Fe3GaN [Pm-3m, #221]; DFT (PBE) (remark: doubtful: a missing or small moment may come from starting with too little spin, or none); density of electronic states g(E) within roughly 0.2 eV on either side of the Fermi level 1.079 states/eV per atom
Ta2Nb3N5 [P-6m2, #187], biaxially strained by -2.25% in the (0001) plane, cell otherwise fixed; DFT (PBE); lowest optical phonon frequency at Γ (imaginary shown as negative) 95.16 cm⁻¹
Pb2HfTiO6 [P4mm, #99]; DFT (PBE) (remark: without LO-TO splitting); highest Γ-point phonon frequency 762 cm⁻¹
LiMnRhO4 [Imma, #74], uniaxially strained by -2% along [100]; DFT (PBEsol); net magnetic moment μ 0.43 μ_B/atom